First-principles data

We ran HSE06 on lithium titanium vanadium oxide (LiTiV$_2$O$_6$) (space group P1) and found that its calculated direct gap E$_g$^dir is 2.27 eV.
We ran r2SCAN on ErCuIn (space group P-62m) and found that its spectral position of the reflectivity minimum is 400 nm and its reflectivity at the bottom of the spectral dip is 46 %.
We ran r2SCAN on strontium ruthenium oxide (Sr$_4$Ru$_4$O$_{11}$) (space group P1) and found that its intraband plasma frequency is 1.92 eV, its Fermi velocity v$_F$ (rms) is 3.20 ×10⁵ m/s, its ρ$_0$ × λ is 46.1 ×10⁻¹⁶ Ω m², its minimum plasma frequency is 1.02 eV, its ħω_p (max) is 2.31 eV and its product of bulk resistivity and mean free path (ρ$_{0λ}$) along the optimal axis is 34.9 ×10⁻¹⁶ Ω m².
We ran r2SCAN on YAg (space group Pm-3m) and found that its imaginary part of the dielectric constant due to interband transitions at 0.5 eV is 55, its imaginary part of the dielectric constant due to interband transitions at 0.75 eV is 53, its imaginary part of the dielectric constant due to interband transitions at 1 eV is 22, its imaginary part of the dielectric constant due to interband transitions at 1.25 eV is 9.1, its imaginary part of the dielectric constant due to interband transitions at 1.5 eV is 6.2 and its imaginary part of the dielectric constant due to interband transitions at 2 eV is 5.9.
We ran r2SCAN on intermetallic CrFe$_2$ (space group I4/mmm) and found that its Fermi-level density of states is 0.77 per eV per atom.
We ran r2SCAN on potassium silver fluoride (K$_3$AgF$_4$) (space group I4/mmm) and found that its 3p orbital population per K atom (occupied states) is 6.0, its barycentre of the filled part of the K 3p band referenced to the valence band edge E$_v$ is -11.73 eV, its 4d orbital population per Ag atom (occupied states) is 10, its barycentre of the filled part of the Ag 4d band referenced to the valence band edge E$_v$ is -1.20 eV, its 2p orbital population per F atom (occupied states) is 5.8 and its barycentre of the filled part of the F 2p band referenced to the valence band edge E$_v$ is -2.80 eV.
When intermetallic MnIr$_3$Zn$_2$ (space group Cmmm) is calculated with r2SCAN, the resistivity × MFP, worst axis is 36.5 ×10⁻¹⁶ Ω m².
When intermetallic SnBi$_3$ (space group Pmm2) is calculated with r²SCAN+rVV10, the 6p orbital population per Bi atom (occupied states) is 3.1 and the occupied Bi 6p band center relative to the Fermi level is -2.59 eV.
When intermetallic La$_3$Mg$_4$Ni$_4$ (space group Immm) is calculated with r2SCAN, the optical absorption per unit volume of a small spherical particle in water between 400 and 700 nm is 18 μm²/μm³ and the optical absorption per unit volume of a small spherical particle in water between 700 and 1350 nm is 4.9 μm²/μm³.
When lanthanum nickel aluminum silicide (La$_2$Ni$_3$AlSi$_4$) (space group P$\bar{4}$m2) is calculated with r2SCAN, the bare intraband plasma frequency ħω_p is 4.21 eV, the lowest of the three principal unscreened plasma energies is 2.22 eV, the position of the lowest plasmon resonance is 15.49 eV, the solar absorptance of an opaque sample is 47 %, the visible light transmission (VLT) through a 10 nm film is 29 % and the energy width ΔE of the hyperbolic window is 0.00 eV.
We ran r2SCAN on yttrium scandium selenide (YScSe$_2$) (space group R$\bar{3}$m) and found that its reflectance at 450 nm is 12 %, its reflectance at 550 nm is 47 %, its reflectance at 633 nm is 67 % and its reflectance at 650 nm is 70 %.
When intermetallic Fe$_3$PdAl$_4$ (space group P2/m) is calculated with r2SCAN, the C$_{46}$ is -14.9 GPa.
We ran r²SCAN+rVV10 on potassium vanadium selenide (K$_2$VSe$_3$) (space group P$\bar{1}$) and found that its average volume per atom is 30.1 Å^3/atom.
When potassium manganese vanadium oxide (K$_2$MnV$_4$O$_{12}$) (space group P2$_1$/c) is calculated with r²SCAN+U shifted to the HSE06 gap, the calculated offset of the absorption onset above the band gap is 0.16 eV, the direct-transition absorption onset at α = 10 × 10⁴ cm⁻¹ is 4.24 eV, the 589 nm absorption coefficient due to k-conserving transitions is 0.00 per μm and the maximum theoretical PV efficiency for a 0.5-micrometer-thick absorber (direct absorption only) is 8.1 %.
When nickel monosilicide (NiSi) (space group C2/m) is calculated with r2SCAN, the C$_{46}$ is 14.5 GPa.
We ran r²SCAN+U on Sr8Mg3FeMo4O24 (space group C2/m) and found that its conduction-band effective mass along b is 1.1 m₀, its effective electron mass in the c direction is 1.3 m₀ and its m$_e$* (⊥ bc) is 5.8 m₀.